{"formula": "cubic Ba3SrO4", "sg": "Pm-3m, No. 221", "case": "+1.5% shear strain between [110] and [001]", "xc": "r²SCAN+SOC", "E_strained − E_unstrained [meV atom⁻¹]": 0.544, "tangential stress [GPa]": 0.571}
{"formula": "rhombohedral VB2", "sg": "R-3m, No. 166", "case": "-0.8% uniaxial strain along [0001]", "xc": "SevenNet-0 (machine-learned potential)", "E_strained − E_unstrained [meV atom⁻¹]": 0.561, "uniaxial tensile stress (negative in compression) [GPa]": -2.663}
{"formula": "orthorhombic K2TlCl3", "sg": "Immm, No. 71", "case": "+1% biaxial strain in the (100) plane", "xc": "SevenNet-0 (machine-learned potential)", "E_strained − E_unstrained [meV atom⁻¹]": 0.509, "⟨σ∥⟩ (tension positive) [GPa]": 0.236}
{"formula": "orthorhombic Hf2TaNbGe2", "sg": "Immm, No. 71", "case": "+1.5% shear strain between [001] and [010]", "xc": "PET-OMAD-S (machine-learned potential)", "E_strained − E_unstrained [meV atom⁻¹]": 0.722, "tangential stress [GPa]": 0.875}
{"formula": "orthorhombic Ca3MgO4", "sg": "Cmmm, No. 65", "case": "+1.6% uniaxial strain along [001]", "xc": "BEEF-vdW", "E_strained − E_unstrained [meV atom⁻¹]": 1.672, "uniaxial tensile stress (negative in compression) [GPa]": 2.695}
{"formula": "orthorhombic Ca2SnO4", "sg": "Pbam, No. 55", "case": "-3% biaxial strain in the (001) plane", "xc": "rigid-ion Morse (force field)", "E_strained − E_unstrained [meV atom⁻¹]": 19.19, "⟨σ∥⟩ (tension positive) [GPa]": -7.966}
{"formula": "MgAl2O4 spinel", "case": "-1.2% uniaxial strain along [111]", "xc": "MACE-MPA-0 (machine-learned potential)", "E_strained − E_unstrained [meV atom⁻¹]": 1.479, "uniaxial tensile stress (negative in compression) [GPa]": -4.072}
{"formula": "rhombohedral GeSiC2", "sg": "R3m, No. 160", "case": "+1% uniaxial strain along [0001], other dimensions held", "xc": "SOGGA11", "E_strained − E_unstrained [meV atom⁻¹]": 1.531, "uniaxial tensile stress (negative in compression) [GPa]": 4.401}
{"formula": "InGa3PSb2As", "sg": "Pmm2", "case": "-2% uniaxial strain along [001]", "xc": "r²SCAN+D3(BJ)-ATM", "E_strained − E_unstrained [meV atom⁻¹]": 2.219, "uniaxial tensile stress (negative in compression) [GPa]": -1.332}
{"formula": "trigonal InGa3Te2S2", "sg": "P3m1, No. 156", "case": "+3.38% shear strain between [1-100] and [11-20]", "xc": "r²SCAN+D3(BJ)", "E_strained − E_unstrained [meV atom⁻¹]": 2.885, "tangential stress [GPa]": 1.018}
{"formula": "orthorhombic SiSSe", "sg": "Ima2, No. 46", "case": "+2% biaxial strain in the (010) plane, other dimensions held", "xc": "SCAN+rVV10", "remark": "doubtful: it relaxed to a cell whose proportions differ from the given one's by over 8%", "E_strained − E_unstrained [meV atom⁻¹]": 3.615, "⟨σ∥⟩ (tension positive) [GPa]": 1.193}
{"formula": "tetragonal Cd2SnSiAs4", "sg": "I-42m, No. 121", "case": "+3.6% uniaxial strain along [100], other dimensions held", "xc": "HSE06", "E_strained − E_unstrained [meV atom⁻¹]": 8.573, "uniaxial tensile stress (negative in compression) [GPa]": 2.884}
{"formula": "In3Al2Sb2As3", "sg": "R3m", "case": "-1% uniaxial strain along [1-100]", "xc": "PBEsol", "E_strained − E_unstrained [meV atom⁻¹]": 0.366, "uniaxial tensile stress (negative in compression) [GPa]": -0.564}
{"formula": "trigonal SiGe", "sg": "P3m1, No. 156", "case": "+4.5% biaxial strain in the (0001) plane, other dimensions held", "xc": "GFN1-xTB (tight binding)", "E_strained − E_unstrained [meV atom⁻¹]": 44.80, "⟨σ∥⟩ (tension positive) [GPa]": 5.842}
{"formula": "cubic W", "sg": "Pm-3n, No. 223", "case": "-0.5% uniaxial strain along [110]", "xc": "GFN1-xTB (tight binding)", "E_strained − E_unstrained [meV atom⁻¹]": 0.156, "uniaxial tensile stress (negative in compression) [GPa]": -0.582}
{"formula": "orthorhombic GeSi3", "sg": "Cmcm, No. 63", "case": "-2.25% biaxial strain in the (001) plane", "xc": "Tersoff (force field)", "E_strained − E_unstrained [meV atom⁻¹]": 13.18, "⟨σ∥⟩ (tension positive) [GPa]": -4.681}
{"formula": "rhombohedral HgZn3S3Te", "sg": "R3m, No. 160", "case": "-0.8% uniaxial strain along [1-100]", "xc": "r2SCAN", "remark": "doubtful: the cells may differ in a second way, such as a distortion that only some of them made, so their differences needn't come from the stated change", "E_strained − E_unstrained [meV atom⁻¹]": -0.257, "uniaxial tensile stress (negative in compression) [GPa]": -0.135}
{"formula": "r-BN", "sg": "R3m, No. 160", "case": "+2% uniaxial strain along [11-20], other dimensions held", "xc": "LDA", "E_strained − E_unstrained [meV atom⁻¹]": 9.697, "uniaxial tensile stress (negative in compression) [GPa]": 17.94}
{"formula": "orthorhombic BiN2F5", "sg": "Immm, No. 71", "case": "+1.2% shear strain between [010] and [100]", "xc": "r²SCAN+D3(BJ)", "E_strained − E_unstrained [meV atom⁻¹]": 0.049, "tangential stress [GPa]": 0.075}
{"formula": "rutile GeO2", "sg": "P4_2/mnm, No. 136", "case": "-1% uniaxial strain along [001]", "xc": "AM05", "E_strained − E_unstrained [meV atom⁻¹]": 1.306, "uniaxial tensile stress (negative in compression) [GPa]": -4.317}
{"formula": "GeBi2Te4", "sg": "R-3m", "case": "-1% uniaxial strain along [0001]", "xc": "r²SCAN+rVV10", "E_strained − E_unstrained [meV atom⁻¹]": 0.322, "uniaxial tensile stress (negative in compression) [GPa]": -0.321}
{"formula": "cubic AlB3N4", "sg": "P-43m, No. 215", "case": "-3% uniaxial strain along [111]", "xc": "PBEsol", "E_strained − E_unstrained [meV atom⁻¹]": 13.96, "uniaxial tensile stress (negative in compression) [GPa]": -21.32}
{"formula": "SiP", "sg": "P-3m1", "case": "+1% biaxial strain in the (0001) plane, other dimensions held", "xc": "LDA", "E_strained − E_unstrained [meV atom⁻¹]": 2.550, "⟨σ∥⟩ (tension positive) [GPa]": 2.044}
{"formula": "tetragonal SrMoF6", "sg": "I4/m, No. 87", "case": "-1% uniaxial strain along [110]", "xc": "r2SCAN", "remark": "doubtful: the cells may differ in a second way, such as a distortion that only some of them made, so their differences needn't come from the stated change", "E_strained − E_unstrained [meV atom⁻¹]": -17.80}
{"formula": "orthorhombic SrCuO2", "case": "-3% biaxial strain in the (010) plane", "xc": "optPBE-vdW", "E_strained − E_unstrained [meV atom⁻¹]": 13.46, "⟨σ∥⟩ (tension positive) [GPa]": -4.846}
{"formula": "trigonal Ga5AlN2P4", "sg": "P3m1, No. 156", "case": "+1.6% biaxial strain in the (11-20) plane", "xc": "PBEsol", "E_strained − E_unstrained [meV atom⁻¹]": 5.220, "⟨σ∥⟩ (tension positive) [GPa]": 3.049}
{"formula": "orthorhombic CoAsS", "sg": "Pmn2_1, No. 31", "case": "+3.6% shear strain between [010] and [001]", "xc": "CHGNet 0.3.0 (machine-learned potential)", "E_strained − E_unstrained [meV atom⁻¹]": 2.058, "tangential stress [GPa]": 1.123}
{"formula": "orthorhombic HfZrCo2Zn", "sg": "Imm2, No. 44", "case": "+2.25% uniaxial strain along [010]", "xc": "MACE-MPA-0 (machine-learned potential)", "E_strained − E_unstrained [meV atom⁻¹]": 3.516, "uniaxial tensile stress (negative in compression) [GPa]": 3.103}
{"formula": "wurtzite InAs", "sg": "P63mc", "case": "+0.8% uniaxial strain along [0001]", "xc": "LAK", "E_strained − E_unstrained [meV atom⁻¹]": 0.600, "uniaxial tensile stress (negative in compression) [GPa]": 0.873}
{"formula": "tetragonal SiC", "sg": "P4_2/mnm, No. 136", "case": "-3% uniaxial strain along [100]", "xc": "PET-MAD-S 1.6 (machine-learned potential)", "E_strained − E_unstrained [meV atom⁻¹]": 9.044, "uniaxial tensile stress (negative in compression) [GPa]": -8.861}
{"formula": "monoclinic ZnCd3SSe2Te", "sg": "Cm, No. 8", "case": "+2% uniaxial strain along [010]", "xc": "PBEsol", "E_strained − E_unstrained [meV atom⁻¹]": 1.592, "uniaxial tensile stress (negative in compression) [GPa]": 0.941}
{"formula": "tetragonal GaAl3N4", "sg": "P-4m2, No. 115", "case": "-3.6% biaxial strain in the (001) plane, other dimensions held", "xc": "OFR2", "E_strained − E_unstrained [meV atom⁻¹]": 42.56, "⟨σ∥⟩ (tension positive) [GPa]": -18.61}